DFT results

At the r2SCAN level, TaW2(001) [Fmmm, no. 69] (film 13.5 angstroms in thickness) shows a work function φ of 4.91 eV.
At the PBE level, Al2Si2O7(001) [C2/c, no. 15] (film 13.2 angstroms in thickness) shows a computed band-gap energy of 4.70 eV.